Calculated properties

Crystal, Case, Functional, Total IAO charge on the outer water molecules [e]
[NbOCl2(OH)3]2− in water, "singlet state, octahedral geometry", ωB97M-V/SMD//B3LYP-D4 with 12 explicit outer waters, -0.47
aqueous [TaF3(OH)2(H2O)], "octahedral, singlet", ωB97M-V/SMD//B3LYP-D4 with 12 explicit outer waters, 0.28
[Bi(H2PO4)(H2O)7]²⁺(aq), "square antiprismatic, singlet, ligand bound by 1 phosphoryl O, protonated at phosphoryl O ×2; ligand, in any protonation state: phosphate", ωB97M-V/SMD//B3LYP-D4 with 12 explicit outer waters, 0.58
[PtCl(OH)5]2− in water, "singlet state, octahedral geometry", ωB97M-V/SMD//B3LYP-D4 with 12 explicit outer waters, -0.77
aqueous [Fe(CN)4(H2O)2]⁻, "octahedral, doublet, ligand bound by 4 C; ligand, in any protonation state: cyanide", ωB97M-V/SMD//B3LYP-D4 with 12 explicit outer waters, 0.06
[Cu(C3H6NO2)(H2O)4]⁺(aq), "octahedral, doublet, ligand bound by 1 amine N and 1 carboxyl O; ligand, in any protonation state: β-alaninate", ωB97M-V/SMD//B3LYP-D4 with 12 explicit outer waters, 0.22
[Ti(CH3O3S)(OH)3(H2O)2] species in an aqueous medium, "octahedral, singlet, ligand bound by 1 sulfuryl O; ligand, in any protonation state: methanesulfonate", ωB97M-V/SMD//B3LYP-D4 with 12 explicit outer waters, 0.11
[Fe(C2H5O7P2)(OH)(H2O)3]− in water, "octahedral, sextet, ligand bound by 2 phosphoryl O, protonated at alcohol O and phosphoryl O; ligand, in any protonation state: 1-hydroxyethane-1,1-diphosphonate", ωB97M-V/SMD//B3LYP-D4 with 12 explicit outer waters, -0.29
[Ta(C2F3O2)(OH)4(H2O)] species in an aqueous medium, "octahedral, singlet, ligand bound by 1 carboxyl O; ligand, in any protonation state: trifluoroacetate", ωB97M-V/SMD//B3LYP-D4 with 12 explicit outer waters, 0.14
[Cu(C2O4)(OH)(H2O)2]− in water, "square pyramidal, doublet, ligand bound by 2 carboxyl O; ligand, in any protonation state: oxalate", ωB97M-V/SMD//B3LYP-D4 with 12 explicit outer waters, -0.21
[Si(C6H4O2)2(OH)2]2− in water, "octahedral, singlet, ligand bound by 4 phenolic O; ligand, in any protonation state: catecholate", ωB97M-V/SMD//B3LYP-D4 with 12 explicit outer waters, -0.59
[Hf(C3H6NO2)(OH)3(H2O)] species in an aqueous medium, "octahedral, singlet, ligand bound by 1 amine N and 1 carboxyl O; ligand, in any protonation state: β-alaninate", ωB97M-V/SMD//B3LYP-D4 with 12 explicit outer waters, -0.09
[Ni(C6H5O7)(H2O)3]− in water, "octahedral, triplet, ligand bound by 1 alcohol OH and 2 carboxyl O, protonated at coordinated alcohol O; ligand, in any protonation state: citrate", ωB97M-V/SMD//B3LYP-D4 with 12 explicit outer waters, -0.24
[In(HSO4)(H2O)5]²⁺(aq), "octahedral, singlet, ligand bound by 1 sulfuryl O, protonated at sulfuryl O; ligand, in any protonation state: sulfate", ωB97M-V/SMD//B3LYP-D4 with 12 explicit outer waters, 0.91
aqueous [ZnF(H2O)5]⁺, "octahedral, singlet", ωB97M-V/SMD//B3LYP-D4 with 12 explicit outer waters, 0.31
[Ni(HPO4)(H2O)5] species in an aqueous medium, "octahedral, triplet, ligand bound by 1 phosphoryl O, protonated at phosphoryl O; ligand, in any protonation state: phosphate", ωB97M-V/SMD//B3LYP-D4 with 12 explicit outer waters, 0.04